Simulation summary

trigonal ZrHf2Se2Te4 [No. 156], neutral tellurium vacancy (site 2 of 4), periodic cell with 36 atoms
functional: r²SCAN
N(E) within ~0.4 eV of EF: 0.271 states/eV per atom

Co3Pd2 [P3m1], Ag substituting for Pd (site 2 of 4), 25% Ag
functional: GGA-PBEsol
N(E) within ~0.4 eV of EF: 0.953 states/eV per atom
degree of spin polarisation around EF: -61.52 %
net μ_spin per cell: 11.17 Bohr magnetons
maximum local spin moment: 1.942 Bohr magnetons

rhombohedral NiSr2Ge [No. 160], neutral strontium vacancy (site 1 of 2), periodic cell with 28 atoms
functional: r2SCAN+rVV10
N(E) within ~0.4 eV of EF: 0.835 states/eV per atom

trigonal Co3Fe2Ge [No. 164], substitutional chromium on the iron site (site 2 of 3), 1 of 12 replaced
functional: HSE
N(E) within ~0.4 eV of EF: 0.136 states/eV per atom
degree of spin polarisation around EF: 85.04 %
net μ_spin per cell: 64 Bohr magnetons
maximum local spin moment: 3.325 Bohr magnetons